First-principles data

Langmuir–Hinshelwood step MoCl4* + Si* → MoCl3* + SiCl* on the (110) surface of Mo precovered with 10.7 Si per nm², 1.12 nm² cell by rev-vdW-DF2 (remark: this method missed its lab check on clean surfaces' barriers; an adsorbed state may be short-lived; the saddle has no imaginary mode on a rigid slab; the surface itself rearranges; a lower minimum lies just before the saddle) -> activation energy relative to the separately adsorbed reactants 0.17 eV
reaction Rh(CH2CHCHCH2)* + O* → Rh(CH2CHCHCH)* + OH* on the Rh(111) surface by rev-vdW-DF2 (remark: this method missed its lab check) -> activation energy relative to the separately adsorbed reactants 1.49 eV
reaction CHCHCHCHC* + O* → CCHCHCHC* + OH* on the Ru(10-15) surface by rev-vdW-DF2 (remark: this method missed its lab check) -> activation energy relative to the separately adsorbed reactants 1.43 eV
reaction Ir(acac)* + H* → Ir* + Hacac* on Ir(211), Hacac: acetylacetone (enol), acac: acetylacetonate by RPBE//rev-vdW-DF2 (remark: a much lower path may exist; DFT didn't follow the whole path) -> activation energy relative to the separately adsorbed reactants 1.35 eV